DFT results

hybrid DFT (HSE06) run on Ca5La4Mg (space group P2/m) (remark: doubtful: the cell and its end members may not have kept one structure) finished: energy of mixing from Ca3La2 and Mg3La2 in the R-3m structure = 3.837 meV/atom
DFT (r2SCAN) run on Ca3La4Mg3 (space group P2/m) (remark: doubtful: the cell and its end members may not have kept one structure) finished: energy of mixing from Ca3La2 and Mg3La2 in the R-3m structure = -64.36 meV/atom
DFT (r2SCAN) run on CaLa4Mg5 (space group P2/m) (remark: doubtful: the cell and its end members may not have kept one structure) finished: energy of mixing from Ca3La2 and Mg3La2 in the R-3m structure = -15.00 meV/atom